compound, symmetry, theory, remark, formation energy [eV per atom]
Ca2TiSnO6, P4/mmm, GGA-PBEsol, doubtful: it includes the strain energy of another functional's geometry, -2.69
Se5 Te3 Ti1 W3, No. 156, LAK, doubtful: it includes the strain energy of another functional's geometry, -0.39
Sc3InAl3N7 (scandium indium aluminum nitride), No. 107, GGA-PBEsol, -, -1.35
ordered InAs0.75Sb0.25, No. 8, GGA-PBE, doubtful: it includes the strain energy of another functional's geometry, -0.20
Co3PdSi8 (cobalt palladium silicide), No. 47, PET-OMat-S (machine-learned potential), -, -0.40
MgCd2Sn3O6 (magnesium cadmium tin oxide), No. 99, r²SCAN, doubtful: it includes the strain energy of another functional's geometry, -1.29
AlBNAs, P-6m2, LDA, -, -0.26
ordered PdGe0.25Si0.75, No. 36, r²SCAN, doubtful: it includes the strain energy of another functional's geometry, -0.48
Fe6 Se5 Te1, No. 155, MACE-MPA-0 (machine-learned potential), doubtful: it relaxed to a cell whose proportions differ from the given one's by over 8%, -0.09
Sc2CdS4 (scandium cadmium sulfide), No. 122, PET-OMAD-S (machine-learned potential), -, -1.52
Ge2Ga2O5, P-3m1, r²SCAN+rVV10, -, -1.27
Mn1 Pb1 S1 Te1, No. 160, MACE-MPA-0 (machine-learned potential), not the ground state; doubtful: it relaxed to a cell whose proportions differ from the given one's by over 8%, -0.36